Calculated properties

Task: estimate the r2SCAN+U result for monoclinic Ba₂V₅O₈(PO₄)₄ (Cm).
Answer: electrons per atom (filled shells, O 2p) 4.9 and band centre from the valence band top (filled shells, O 2p) -4.19 eV

Q: What does r2SCAN meta-GGA give for orthorhombic Nb₁₄RhPd (Cmmm)?
A: The reflectance (450 nm) is 56 %, the reflectance (550 nm) is 65 %, the reflectance (633 nm) is 67 % and the reflectance (650 nm) is 67 %.

Q: What does r2SCAN+rVV10 give for cubic Cs₂SeI₆ (Fm3̄m)?
A: The mean Bader charge (Cs) is 0.83 e, the mean Bader charge (Se) is 0.38 e and the mean Bader charge (I) is -0.34 e.

Task: estimate the r2SCAN meta-GGA result for cubic Pd₃VS₄ (P4̄3m) (remark: elastically unstable).
Answer: density 4.57 g/cm³